Calculated properties

Crystal & Symmetry & Case & Theory & Remark & Result \\
\hline
aluminum nitride (AlN) & - & Al_{N}, charge 0, spin 1, about C3v symmetry, nucleus: Al with 4 Al at 2.29 to 2.33 Å, part of the defect and with the most spin & HSE06 hybrid DFT & - & ²⁷Al C_Q -26.9 MHz; EFG asymmetry parameter η 0.00; atomic spin population (Voronoi partitioning) 0.762 electrons; integrated s spin density inside the atomic PAW sphere 0.005 electrons; p-projected spin magnetization within the atom's PAW sphere 0.324 electrons; integrated d spin density inside the atomic PAW sphere 0.015 electrons \\
alpha-Al2O3 & R-3c & interstitial Fe, charge -1, spin 1/2, about C1 symmetry, nucleus: Al with 4 O at 1.79 to 2.04 Å and 1 Fe at 2.16 Å, 2.16 Å from the atom with the most spin & DD-PBE0 on HSE06 geometries & this charge is never the stable one & ²⁷Al C_Q -15.2 MHz; atomic spin population (Voronoi partitioning) -0.109 electrons \\
beta-silicon nitride & - & Al_{Si}–V_{N} complex, charge -1, spin 1/2, on the N site with 3 Si at a mean 1.73 Å, about Cs symmetry, nucleus: Al with 3 N at 1.87 to 1.89 Å, part of the defect, 2.72 Å from the atom with the most spin & PBEsol on HSE06 geometries & - & ²⁷Al C_Q 3.19 MHz; atomic spin population (Voronoi partitioning) 0.092 electrons \\
rutile titania & P42/mnm & Al_{Ti}, charge +1, spin 1, about Cs symmetry, nucleus: Al with 6 O at 1.87 to 1.95 Å, part of the defect, 1.95 Å from the atom with the most spin & r2SCAN on HSE06 geometries & the sign means little, as η is near 1 & ²⁷Al C_Q -1.54 MHz \\
baddeleyite-type hafnium dioxide & - & Al_{Hf}–V_{O} complex, charge +2, spin 1/2, on the O site with 3 Hf at a mean 2.08 Å, about C1 symmetry, nucleus: Al with 5 O at 1.85 to 1.91 Å, part of the defect, 1.86 Å from the atom with the most spin & DD-PBE0 on HSE06 geometries & - & ²⁷Al C_Q 5.63 MHz; atomic spin population (Voronoi partitioning) -0.009 electrons \\
diamond cubic Si & Fd-3m & Al on Si's site next to interstitial Fe, charge 0, spin 3/2, about Cs symmetry, nucleus: Al with 4 Si at 2.38 to 2.49 Å and 1 Fe at 2.46 Å, part of the defect, 2.46 Å from the atom with the most spin & r2SCAN on HSE06 geometries & - & ²⁷Al C_Q -11.2 MHz; atomic spin population (Voronoi partitioning) 0.061 electrons \\